Simulation summary

[r2SCAN] NaCoS2 (space group P-3m1, No. 164): hole mass (in the ab plane) = 2.7 m_e, hole mass (along c) = 5.8 m_e
[r2SCAN] Li2BeF4 (space group R-3): hole mass (in the ab plane) = 41 m_e, hole mass (along c) = 6.4 m_e
[r2SCAN] ordered Ge0.3125Si0.6875 (space group P1, No. 1): hole mass (at 25° from the normal to the ac plane) = 0.26 m_e, hole mass (at 21° from a) = 0.33 m_e, hole mass (at 7° from the normal to the ab plane) = 0.39 m_e
[r2SCAN+rVV10] Cs3BrCl2 (space group P-3m1, No. 164): hole mass (in the ab plane) = 12 m_e
[r2SCAN+rVV10] BeSb2 (space group C2/c, No. 15): hole mass (at 5° from the normal to the bc plane) = 0.20 m_e, hole mass (along b) = 0.21 m_e, hole mass (at 5° from c) = 0.28 m_e
[r2SCAN] Ba2AcNpO6 (space group P21/c, No. 14): hole mass (at 20° from the normal to the bc plane) = 13 m_e, hole mass (along b) = 14 m_e
[r2SCAN+rVV10] ordered Rb0.75K0.25Br (space group Cmmm, No. 65): hole mass (along c) = 3.0 m_e, hole mass (along a) = 3.0 m_e, hole mass (along b) = 3.2 m_e
[r2SCAN+U] CsMn(CO3)2 (space group P-1, No. 2): hole mass (at 19° from the normal to the ac plane) = 6.1 m_e, hole mass (at 13° from a) = 17 m_e
[r2SCAN+rVV10] C26H30Cl2F2N4O2Pd (space group P-1, No. 2): hole mass (along a) = 4.9 m_e
[r2SCAN+rVV10] NbBr2F2 (space group Immm, No. 71): hole mass (along c) = 2.7 m_e, hole mass (along a) = 4.2 m_e
[r2SCAN] Sr3CuPtO6 (space group C2/c): hole mass (at 38° from the normal to the bc plane) = 2.2 m_e, hole mass (along b) = 7.5 m_e, hole mass (at 38° from c) = 13 m_e
[r2SCAN+U+rVV10] Tl3CuMn2Cl8 (space group P-3m1): hole mass (in the ab plane) = 5.3 m_e
[r2SCAN+rVV10] Ba2NAt (space group R-3m, No. 166): hole mass (in the ab plane) = 1.6 m_e, hole mass (along c) = 3.1 m_e
[r2SCAN+rVV10] C17H10Br2F2N6 (space group P21/m, No. 11): hole mass (along a) = 0.88 m_e, hole mass (along b) = 1.9 m_e, hole mass (normal to the ab plane) = 38 m_e
[r2SCAN+U] Sr3CaMn2O8 (space group P4mm, No. 99): hole mass (in the ab plane) = 3.3 m_e, hole mass (along c) = 1.2 m_e
[r2SCAN+U] Na2Mn(PO4)F (space group P21/c): hole mass (normal to the bc plane) = 5.3 m_e, hole mass (along c) = 28 m_e, hole mass (along b) = 28 m_e
[r2SCAN+rVV10] AcSbBr6 (space group C2/m, No. 12): hole mass (at 4° from [10−1]) = 0.50 m_e, hole mass (at 3° from [101]) = 0.82 m_e, hole mass (along b) = 3.5 m_e
[r2SCAN+rVV10] KBN2H6 (space group P21, No. 4): hole mass (along b) = 4.9 m_e, hole mass (at 2° from a) = 5.6 m_e, hole mass (at 2° from the normal to the ab plane) = 9.9 m_e
[r2SCAN+rVV10] RbPb2YCl8 (space group P2/m, No. 10): hole mass (at 10° from the normal to the ab plane) = 1.3 m_e, hole mass (at 10° from a) = 3.0 m_e, hole mass (along b) = 4.3 m_e
[r2SCAN] aluminum niobate (space group P2/c, No. 13): hole mass (at 21° from the normal to the ab plane) = 1.7 m_e, hole mass (at 21° from a) = 2.3 m_e, hole mass (along b) = 3.1 m_e
[r2SCAN] CuScHfS4 (space group Imma, No. 74): hole mass (along a) = 0.44 m_e, hole mass (along c) = 0.67 m_e, hole mass (along b) = 1.1 m_e
[r2SCAN+rVV10] Pb2CdO2I2 (space group C2/m, No. 12): hole mass (normal to the bc plane) = 0.70 m_e, hole mass (along b) = 2.1 m_e, hole mass (along c) = 2.1 m_e
[r2SCAN+U] MnIn3O6 (space group R-3, No. 148): hole mass (in the ab plane) = 4.8 m_e, hole mass (along c) = 12 m_e
[r2SCAN] Sr2InReO6 (space group P21/c, No. 14): hole mass (along b) = 2.5 m_e, hole mass (at 16° from the normal to the ab plane) = 3.1 m_e, hole mass (at 16° from a) = 3.6 m_e
[r2SCAN+U] Rb2NaFeO4 (space group C2, No. 5): hole mass (normal to the ab plane) = 2.1 m_e, hole mass (along b) = 10 m_e
[r2SCAN+rVV10] C5H11ClN4O (space group P21, No. 4): hole mass (along b) = 12 m_e, hole mass (at 3° from [101]) = 13 m_e, hole mass (at 17° from [10−1]) = 14 m_e
[r2SCAN+rVV10] SiTeCl (space group C2/m, No. 12): hole mass (at 9° from the normal to the bc plane) = 0.62 m_e, hole mass (at 9° from c) = 1.0 m_e, hole mass (along b) = 2.3 m_e
[r2SCAN] LiBaYS3 (space group Cmcm, No. 63): hole mass (along c) = 0.81 m_e, hole mass (along b) = 1.2 m_e, hole mass (along a) = 1.4 m_e
[r2SCAN+rVV10] Na5TlBr6 (space group C2/m, No. 12): hole mass (at 4° from [101]) = 1.0 m_e, hole mass (along b) = 4.0 m_e, hole mass (at 4° from [10−1]) = 7.9 m_e
[r2SCAN] LuSb2O4Cl (space group P4/mmm, No. 123): hole mass (in the ab plane) = 0.70 m_e, hole mass (along c) = 1.5 m_e
[r2SCAN+rVV10] Rb(O2)F2 (space group P-1, No. 2): hole mass (along [111]) = 3.6 m_e
[r2SCAN] KBe2PH2 (space group Cmcm, No. 63): hole mass (along a) = 0.53 m_e, hole mass (along c) = 1.5 m_e, hole mass (along b) = 3.3 m_e